Task: estimate the r²SCAN result for HfNi4Rh (F-43m).
Answer: G 109 GPa, Young's modulus of elasticity 280 GPa, Poisson's ratio σ 0.29, mass per unit volume 11.5 g/cm³, bulk modulus of elasticity 218 GPa and universal anisotropy factor A_U 0.01

Task: estimate the r²SCAN result for Zr2Ti2Zn (C2/c).
Answer: G 34.7 GPa, Young's modulus of elasticity 92.9 GPa, Poisson's ratio σ 0.34, mass per unit volume 6.04 g/cm³, bulk modulus of elasticity 95.1 GPa and universal anisotropy factor A_U 1.3